Computed values

compound; space group; case; theory; remark; average volume per atom [Å^3/atom]
orthorhombic In3GaSbAs3; Amm2; -; DFT (LDA); -; 27.7
Sr2GaAuN; P4/mmm; -; DFT-r2SCAN; -; 22.5
Pt3Ni2Au; P4/mmm; at 7.5 GPa; DFT-r2SCAN; doubtful; 13.8
rhombohedral Al4BNP4; R3m; -; DFT-r2SCAN; -; 16.6
hexagonal ZrCu3; P6_3/mmc; -; DFT-HSE06; -; 14.8
orthorhombic SrCu; Cmcm; -; vdW-DF-cx; -; 27.0
hexagonal LiY2C3O9F; P-6m2; -; DFT-PBEsol; -; 10.3
orthorhombic Ga6AlAsSb6; Imm2; -; DFT-r2SCAN; -; 27.9